{"formula": "AuGeS", "sg": "Pmn2_1", "case": "evaluated at temperature T = 300 K", "xc": "r2SCAN", "frequency below which phonons contribute 50% of κL [cm⁻¹]": 42, "frequency below which phonons contribute 90% of κL [cm⁻¹]": 129}
{"formula": "La4O4Se3", "sg": "Amm2", "xc": "r2SCAN", "rms vibrational amplitude of lanthanum along a single axis at T = 298 K [Å]": 0.077, "rms vibrational amplitude of oxygen along a single axis at T = 298 K [Å]": 0.088, "rms vibrational amplitude of selenium along a single axis at T = 298 K [Å]": 0.106}
{"formula": "BaTiIrO6", "sg": "P312", "xc": "r2SCAN", "remark": "without LO-TO splitting", "maximum zone-center phonon frequency (no LO-TO splitting) [cm⁻¹]": 714}
{"formula": "InPSeS3", "sg": "P1", "case": "electrons", "xc": "HSE06 + SOC", "maximum PF/τ at room temperature with a Seebeck coefficient of at least 100 μV/K in magnitude [×10¹⁰ W/(m K² s)]": 8.8}
{"formula": "MgIn2Se2S2", "sg": "R-3m", "case": "conduction electrons", "xc": "HSE06 + SOC", "S (900 K, doping 1e+18 cm⁻³) [μV K⁻¹]": -416, "S (900 K, doping 1e+19 cm⁻³) [μV K⁻¹]": -226, "S (900 K, doping 1e+20 cm⁻³) [μV K⁻¹]": -81}
{"formula": "DyNi(SO4)(OH)3", "sg": "Pnma", "xc": "r²SCAN+U", "rms vibrational amplitude of dysprosium along a single axis at T = 0 K [Å]": 0.034, "rms vibrational amplitude of nickel along a single axis at T = 0 K [Å]": 0.040, "rms vibrational amplitude of hydrogen along a single axis at T = 0 K [Å]": 0.129, "rms vibrational amplitude of sulfur along a single axis at T = 0 K [Å]": 0.041, "rms vibrational amplitude of oxygen along a single axis at T = 0 K [Å]": 0.060}
{"formula": "yttrium copper oxide YCuO3", "sg": "Pbcm", "case": "evaluated at temperature T = 600 K", "xc": "r2SCAN", "phonon thermal conductivity in the a direction inside one 100 nm grain [W/m·K]": 2.7, "b-axis lattice thermal conductivity of a single 100 nm grain [W/m·K]": 3.1, "lattice thermal conductivity along the c axis within a single 100 nm grain [W/m·K]": 5.3}
{"formula": "europium gallium oxide Eu3GaO6", "sg": "Cmc2_1", "case": "evaluated at temperature T = 300 K", "xc": "r2SCAN", "third-order anharmonic force in classically sampled thermal configurations as a percent of the harmonic force": 18, "percentage of the inverse lifetime of heat-carrying phonons due to four-phonon collisions": 4, "percentage contribution of tunneling to thermal conductivity": 6}